Simulation summary

1. O_N close to the SiO2–Si3N4 interface, z = 0.5 Å into a-Si3N4 (z = 0 at interface 2), bonding neighbors: 3 Si: HSE06 (remark: one site in one model; this method missed its lab check) vertical defect level above the valence band edge of amorphous Si3N4, charge state +1 to 0 3.71 eV, relaxation energy after the vertical transition from charge +1 to 0 1.52 eV, vertical defect level above the valence band edge of amorphous Si3N4, charge state 0 to +1 0.92 eV, relaxation energy after the vertical transition from charge 0 to +1 1.26 eV, mass-weighted displacement ΔQ between charge states +1 and 0 2.8 amu^½ Å